Computed values

[HISS + transition-state theory with r2SCAN prefactors] amorphous indium gallium zinc oxide (In:Ga:Zn = 4:1:1 in atomic ratio) with interstitial hydrogen, number of atoms: 174, sample index: 7 (remark: a learned potential made the glass; the activation energy is too high, to judge by measurements; corrected for the glass's own relaxation): base-10 logarithm of the diffusivity prefactor D_0 in cm²/s in the +1 charge state, 100–400 °C = -1.2
[HSE06 (relaxed in HSE06) + transition-state theory with r2SCAN prefactors] oxygen vacancy (V_O) in amorphous indium gallium zinc oxide with In:Ga:Zn = 3:2:1, number of atoms: 174, sample index: 1 (remark: a learned potential made the glass; not checked against measurements): base-10 logarithm of the diffusivity prefactor D_0 in cm²/s in the +2 charge state, 100–400 °C = -0.1
[DD-PBE0 + transition-state theory with r2SCAN prefactors] interstitial H in amorphous In2O3, 180-atom sample no. 2 (remark: a learned potential made the glass; the activation energy is too high, to judge by measurements): base-10 logarithm of the diffusivity prefactor D_0 in cm²/s in the +1 charge state, 100–400 °C = -1.4
[HSE06 (relaxed in HSE06) + transition-state theory with r2SCAN prefactors] interstitial H in amorphous In-Zn oxide (In:Zn = 2:1), 168-atom sample no. 7 (remark: a learned potential made the glass; the activation energy is too high, to judge by measurements): base-10 logarithm of the diffusivity prefactor D_0 in cm²/s in the +1 charge state, 100–400 °C = -1.8